With r²SCAN, we obtain for an O atom (bonded to 2 In and 1 Ga; 3.04 Å from the defect) at an O vacancy (charge 0; the missing O was bonded to 1 In, 1 Ga and 1 Zn; nearest metals Ga at 1.5 Å, In at 1.9 Å, Zn at 2.2 Å, Ga at 3.3 Å and Ga at 3.4 Å) in low-density non-crystalline InGaZnO<sub>4</sub> (mass density 4.75 g/cm³) (remark: such values missed their lab check; a learned potential made the glass) a C_Q (e²qQ/h) of ¹⁷O of 5.75 MHz and a η (EFG) of 0.30.